Simulation summary

Within HSE06-D3(BJ)//r²SCAN+rVV10 with a CCSD(T) cluster correction, the etch step (*O)3Si(CH3) + HF(g) + NH3(g) → (*O)3SiF + CH4(g) + NH3(g) (HF replacing CH3, with NH3 as the proton's relay) on amorphous SiO2 surface bearing 4.1 Si-CH3 groups per square nanometer (four-coordinate Si site, Si-O = 1.62/1.64/1.67 Å and Si-C = 1.85 Å in the initial state, 1.85 Å bond dissociates, 1.45 nm² periodic cell) (remark: r2SCAN+rVV10 missed its lab check on barriers; a lower path may exist; may include the release of crowding strain; one patch of a glass that a learned potential made; one site of one small amorphous model) is found to have an E_a (from the adsorbed state) of 2.40 eV, a relative TS energy (separated reactants = 0) of 1.45 eV and a backward activation energy E_a,b (adsorbed products as reference) of 3.56 eV. substitutional S on Si sites at the (103)[010] symmetric tilt grain boundary of C11b-MoSi2 (most favorable segregation site, 1 solute per 0.99 nm²) was studied in r2SCAN, where its shortest S–Mo interatomic distance involving the solute equals 2.59 Å, its shortest S–Si interatomic distance involving the solute equals 2.68 Å, its Bader partial charge of the S impurity atom equals -0.92 e and its Voronoi atomic volume of segregated S equals 14.0 Å3. Within HISS, the N_O defect in a-In-Ga-Zn-O with a cation ratio of In:Ga:Zn = 1:1:2 (E_F = E_C, relative to ½N2 and ½O2, O site bonded in the pristine host to Zn at 1.96, 1.97 and 2.12 Å and In at 2.17 Å) (remark: a learned potential made the glass; not checked against measurements, and a related check on crystals missed; a single hole may be bound too weakly; one site in one model) is found to have a defect formation energy, q = 0 of 4.65 eV. the gas-phase DEA channel WO(OH) + e⁻ → WO⁻ + OH was studied in ωB97M-V//ωB97X-D3(BJ) (remark: not checked against measurements), where its E_th (thermochemical, 0 K) equals 3.78 eV. SiF2CH3 on Si-terminated Mo3Si(110) was studied in rev-vdW-DF2, where its d(Si_ads–Mo_surf), shortest equals 2.57 Å, its internal C-H bond length of the adsorbate equals 1.10 Å, its internal C-Si bond length of the adsorbate equals 1.88 Å and its internal Si-F bond length of the adsorbate equals 1.63 Å. Within HSE06, Y-Ta co-doped m-HfO2 (P21/c), 3.12 cat% Y and 3.12 cat% Ta (zero pressure, one Hf30YTaO64 SQS) (remark: not checked against measurements) is found to have an orientationally averaged ε_∞ of 4.28. Within PBE0-D3(BJ)//ωB97X-D3(BJ), the gas-phase dissociative electron attachment e⁻ + Ru(PF3)4 → Ru(PF3)3 + PF3⁻ (remark: not checked against measurements; a ground state's spin is unsure) is found to have an E_th (thermochemical, 0 K) of 2.13 eV. the gas-phase dissociative electron attachment e⁻ + BH2(iPr) → BH(iPr)⁻ + H was studied in B2GP-PLYP-D3(BJ)//ωB97X-D3(BJ) (remark: not checked against measurements; a ground state's spin is unsure), where its E_th (thermochemical, 0 K) equals 4.31 eV. polar orthorhombic (Pca21) Hf0.5Zr0.5O2 with Ti on 3.12% of the cation sites (stress-free, one quasi-random Zr16Hf15TiO64 cell) was studied in HSE06 on r²SCAN+rVV10 geometries (remark: not checked against measurements), where its theoretical band gap (counting any defect levels) equals 4.69 eV. ZrP2 (space group Pnma) (r2SCAN cell and atomic positions, with c > a > b) was studied in LAK, where its mean Fermi velocity v_F equals 5.34 ×10⁵ m/s. Within optB88-vdW//rev-vdW-DF2, adsorbed AlClF2 on the Al-terminated γ-TiAl(110) surface (remark: the same calculation in rev-vdW-DF2 missed its lab check) is found to have an adsorption energy E_ads (negative = bound) of -2.24 eV and an energy of formation from Al(s), HCl(g), HF(g) and H2(g) of -6.05 eV. Within PBEsol, polar orthorhombic (Pca21) HfO2 with Ce on 6.25% of the cation sites ((001) film at -1% biaxial strain, one quasi-random Hf30Ce2O64 cell) (remark: not checked against measurements) is found to have a unit-cell edge length a of 5.195 Å, a lattice constant b of 4.995 Å and a unit-cell dimension along the c axis of 5.106 Å.